Task: estimate the PBE+D3 result for matlockite-type BaFBr (P4/nmm).
Answer: conduction-band effective mass 0.58 m_0

Q: What does r2SCAN give for ordered ScIn0.5Al0.5O3 (P-6m2)?
A: The conduction-band effective mass is 0.60 m_0.

Q: What does PBE give for Ca4PSbO (I4mm) (+1.6% biaxial strain in the (001) plane)?
A: The conduction-band effective mass is 0.28 m_0.

Task: estimate the mBJ result for ordered Na0.5Li0.5SbSe2 (Pmm2) (uniaxially strained by -1% along [001]) (remark: doubtful: the result may have an error that comes from the set-up or the analysis).
Answer: conduction-band effective mass 0.08 m_0

Q: What does LDA give for a sheet of Al2SeS (remark: doubtful)?
A: The conduction-band effective mass is 0.53 m_0.

Q: What does r²SCAN+D3(BJ) give for tetragonal bismuth oxychloride?
A: The conduction-band effective mass is 0.37 m_0.

Q: What does GFN1-xTB (tight binding) give for α-silicon nitride (uniaxially strained by +2.4% along [0001])?
A: The conduction-band effective mass is 1.01 m_0.
When Si3N4 (amorphous) is measured, the electron mass is 0.5 m_e (film, approximate value).

Task: estimate the r²SCAN+D4 result for a 2D sheet of AlHO2 (in-plane uniaxial ε = +2.4%, ⊥ shortest lattice translation) (remark: doubtful: the differences between the cells may be largely numerical noise or rounding).
Answer: conduction-band effective mass 0.68 m_0

Task: estimate the GLLB-SC result for ordered In0.5Al0.5N (P3m1) (uniaxial strain ∥ [1-100]: +2.25%, transverse dimensions constant).
Answer: conduction-band effective mass 0.18 m_0

Task: estimate the PBE+D3(BJ) result for WMoS4 (Pm) (+2.25% biaxial strain in the (001) plane) (remark: doubtful).
Answer: conduction-band effective mass 0.56 m_0

Task: estimate the revTPSS result for InN2Y (P3m1).
Answer: conduction-band effective mass 0.17 m_0

Q: What does PBE give for ordered YIn0.5Ga0.5O3 (P-6m2) ([11-20], [0001] shear strain component = +2.4%)?
A: The conduction-band effective mass is 0.37 m_0.

Q: What does r2SCAN give for Al3Ga2InN6 (Cm) (under 4 GPa)?
A: The conduction-band effective mass is 0.24 m_0.

Q: What does PBE give for Ge6Si5Zr (C2)?
A: The conduction-band effective mass is 0.43 m_0.

Q: What does GFN1-xTB (tight binding) give for BN (boron nitride) (P-6m2) (under biaxial strain of +2% in the (0001) plane, other dimensions fixed) (remark: doubtful)?
A: The conduction-band effective mass is 1.58 m_0.

Task: estimate the LDA result for Br3Cs2F3Tl2 (R3m).
Answer: conduction-band effective mass 0.49 m_0